| formula | space group | system | method | result |
|---|---|---|---|---|
| intermetallic Mg2Co3Ga9 | Cmcm, orthorhombic | - | PBE | net magnetization 0.00 μB/atom |
| δ-tungsten mononitride | P-6m2, hexagonal | (0001) in-plane biaxial strain of -1.6% | r2SCAN | N(E) within ~0.2 eV of EF 0.486 states/eV per atom; mean Fermi velocity ⟨vF⟩ 7.489 10⁵ m/s |